Computed values

According to r²SCANh, Cd2Ge2Sb3P in C2 has a total magnetic moment per atom of 0.00 Bohr magnetons per atom.
According to r2SCAN, BiPtTe in P213 has a total magnetic moment per atom of 0.00 Bohr magnetons per atom.